Task: estimate the r2SCAN on HSE06 geometries result for Si on N's site in wurtzite AlN (P63mc) (charge 0, spin 1/2, about C1 symmetry, nucleus: Al with 3 N at 1.85 to 1.89 Å and 1 Si at 2.26 Å, 2.26 Å from the atom with the most spin) (remark: the isotropic part lacks core polarization).
Answer: ²⁷Al isotropic hyperfine coupling constant 88.5 MHz and ²⁷Al dipolar hyperfine coupling b (A∥ = a_iso + 2b) 15.8 MHz

Task: estimate the B2GP-PLYP-D3(BJ)//ωB97X-D3(BJ) result for the gas-phase dissociative electron attachment e⁻ + Ga(EtCp) → Ga⁻ + EtCp (remark: not checked against measurements; an atom's spin-orbit lowering may be too small).
Answer: thermochemical threshold Eth(0 K) 3.49 eV

Q: What does ωB97M-V/C-PCM//B3LYP-D4 give for the aqueous oxidation of the Si-Si bond of Si(OSiH3)2(SiH3)-SiH3 (a cluster model of silicon under its native oxide) by HO2⁻ (stepwise oxidative pathway, 1 M etchant, 3 added explicit waters) (remark: this method missed its lab check; no saddle was found, so a constrained structure stands in for it)?
A: The ΔG_TS1 relative to the sum of the isolated reactants (Si–O bond making, T = 25 °C) is 20.7 kJ/mol.

Task: estimate the ωB97M-V//r2SCAN+rVV10 with a CCSD(T) cluster correction result for the etch step (*Si)2(*SiH)SiH + HF(g) → (*Si)2SiHF + *SiH2 (HF breaking the Si-Si dimer bond) on Si(100)-(2×1) passivated with one H per dimer atom (two per dimer) (surface unit cell of 1.18 nm²) (remark: not checked against measurements).
Answer: reactant adsorption energy before reaction (negative means binding) -0.18 eV and energy of reaction, separated reactants to product -1.21 eV